Computed values

* NaGe3P3 (#26): HSE06 calculated least direct gap 2.07 eV
* ordoñezite (ZnSb2O6): r²SCAN with independent particles and HSE06's gap, at long wavelengths long-wave birefringence by independent particles 0.080, long-wave refractive index by independent particles 1.97
* Zr3O2 (#167): r2SCAN magnetic moment 0.00 μB per atom
* AlSiCN (#156): r²SCAN+rVV10 volume 10.3 Å³ per atom